DFT results

formula & symmetry & theory & result \\
\hline
Hf4CN3 & I4/mmm & DFT (PBEsol) & formation enthalpy -1.71 eV/atom \\
ordered Cd0.75Zn0.25Te0.75S0.25 & Pmm2 & DD-RSH-CAM+SOC & calculated electronic band gap 1.39 eV \\